amorphous Ga-Zn-O with Ga:Zn = 5:1, Ga atom (bonded to 5 O; to 4 O without the defect; 3.67 Å from the defect) at an O vacancy (charge 0; the missing O was bonded to 3 Ga; nearest metals Ga at 1.4 Å, Ga at 1.6 Å, Ga at 2.6 Å, Ga at 3.3 Å and Ga at 3.3 Å) by DFT (r2SCAN) (remark: such values missed their lab check; a learned potential made the glass; includes a lasting rearrangement of the glass) → ⁷¹Ga quadrupole coupling constant (C_Q) -19.3 MHz, EFG tensor asymmetry 0.70